First-principles data

Q: What does optB86b-vdW give for rhombohedral BaSrPdAl (No. 160)?
A: The formation energy per atom is -0.46 eV/atom.

Q: What does r²SCAN give for rhombohedral GaAl4N2As3 (No. 160) (+0.75% biaxial strain in the (0001) plane)?
A: The density of states within about 0.2 eV of the Fermi energy is 0.037 states/eV per atom, the total energy per atom referenced to zero strain is 1.187 meV per atom and the mean in-plane stress (negative in compression) is 1.452 GPa.

Q: What does PET-OMat-S (machine-learned potential) give for tetragonal Mn2GaSi (No. 123)?
A: The K_0 is 146 GPa.

Q: What does PBEsol give for monoclinic NiAuBi3 (No. 11) (+2.25% shear strain between [010] and [001])?
A: The density of states within about 0.2 eV of the Fermi energy is 0.451 states/eV per atom, the total energy per atom referenced to zero strain is 0.398 meV per atom and the shear component of the stress tensor is 0.263 GPa.

Task: estimate the PBEsol result for HfAu4Al3 (P4/mmm).
Answer: average volume per atom 16.7 Å^3/atom

Task: estimate the HSE06 result for cubic NaCdCl3 (No. 221).
Answer: calculated E_gap 3.30 eV

Task: estimate the PBEsol result for rhombohedral PdInO2 (No. 166).
Answer: ρ × λ (directional average) 27.97 10⁻¹⁶ Ω m², product of resistivity and electron mean free path in the ab plane 19.07 10⁻¹⁶ Ω m², product of resistivity and electron mean free path along the c direction 424.2 10⁻¹⁶ Ω m², Voigt-Reuss-Hill Poisson ratio ν_VRH 0.361, longitudinal sound speed in the polycrystalline material 5.158 km s⁻¹ and transverse elastic wave velocity in the polycrystal 2.403 km s⁻¹

Q: What does PBEsol give for trigonal K3ClBr2 (No. 164)?
A: The minimum optical phonon frequency ω_min at the Γ point (imaginary modes negative) is 56.51 1/cm, the mean clamped-ion dielectric constant is 2.546, the long-wavelength index of refraction (isotropic average) is 1.596 and the birefringence Δn (n_e − n_o) is -0.003.

Task: estimate the r2SCAN-L result for tetragonal NiAgIn4 (No. 123).
Answer: average volume per atom 22.2 Å^3/atom

Task: estimate the HSE06 result for trigonal BaCaMg2In2 (No. 164).
Answer: density of states within about 0.2 eV of the Fermi energy 0.408 states/eV per atom, shear modulus (VRH average) 22.13 GPa, Young's modulus (Voigt–Reuss–Hill average) 53.51 GPa, c11 75.55 GPa, c12 17.40 GPa and c13 12.47 GPa

Q: What does HISS give for Au5Ge (C2/m) (remark: doubtful: it relaxed to a cell whose proportions differ from the given one's by over 8%)?
A: The density of states within about 0.2 eV of the Fermi energy is 0.249 states/eV per atom.

Q: What does PBEsol give for rhombohedral CsTl2InCl6 (No. 146) (remark: without LO-TO splitting)?
A: The maximum zone-center phonon frequency (no LO-TO splitting) is 257 1/cm.

Q: What does PBEsol+D3 give for orthorhombic KS (No. 71)?
A: The average volume per atom is 30.7 Å^3/atom.

Task: estimate the r2SCAN+SOC result for tetragonal Ta3Ru (No. 123).
Answer: density of states within about 0.4 eV of the Fermi energy 0.497 states/eV per atom

Q: What does PBEsol give for orthorhombic MoPd (No. 51)?
A: The density of states within about 0.2 eV of the Fermi energy is 0.811 states/eV per atom, the average Fermi velocity is 3.666 10⁵ m/s, the shear modulus (VRH average) is 111.8 GPa, the Young's modulus (Voigt–Reuss–Hill average) is 293.3 GPa, the Voigt-Reuss-Hill Poisson ratio ν_VRH is 0.311 and the longitudinal sound speed in the polycrystalline material is 5.974 km s⁻¹.

Task: estimate the PBEsol result for IrRhZnGa (F-43m) (-3% biaxial strain in the (110) plane).
Answer: minimum optical phonon frequency ω_min at the Γ point (imaginary modes negative) 155.5 1/cm

Task: estimate the SevenNet-0 (machine-learned potential) result for trigonal CaTiTeO6 (No. 149).
Answer: c44 31.80 GPa, Voigt-Reuss-Hill Poisson ratio ν_VRH 0.307, longitudinal sound speed in the polycrystalline material 5.782 km s⁻¹, transverse elastic wave velocity in the polycrystal 3.052 km s⁻¹ and Debye temperature derived from elastic moduli 428.9 K

Q: What does PBEsol give for triclinic CsAlC2S3O3 (No. 1)?
A: The Γ-point frequency of the computational cell's topmost phonon branch is 1423 1/cm.

Task: estimate the PET-MAD-S 1.6 (machine-learned potential) result for tetragonal NbWV2Ge2 (No. 99) (remark: doubtful: the cell is unstable against strain in DFT).
Answer: c44 84.03 GPa and Voigt-Reuss-Hill Poisson ratio ν_VRH 0.387

Task: estimate the PBEsol result for tetragonal InAlZn2 (No. 123).
Answer: density of states within about 0.2 eV of the Fermi energy 0.328 states/eV per atom, c11 80.00 GPa, c12 75.19 GPa, c13 47.54 GPa, c33 109.5 GPa and c44 -1.11 GPa

Task: estimate the LDA result for monoclinic Si3C2 (No. 8) (+1.6% biaxial strain in the (001) plane).
Answer: density of states within about 0.2 eV of the Fermi energy 0.161 states/eV per atom

Task: estimate the SevenNet-l3i5 (machine-learned potential) result for orthorhombic CeCoSi3 (No. 42).
Answer: Γ-point frequency of the computational cell's topmost phonon branch 442.3 1/cm

Q: What does PBEsol give for tetragonal In5P3Sb2 (No. 119)?
A: The average volume per atom is 28.9 Å^3/atom.

Task: estimate the PBEsol result for trigonal LaAgCdP2 (No. 156).
Answer: formation energy per atom -0.72 eV/atom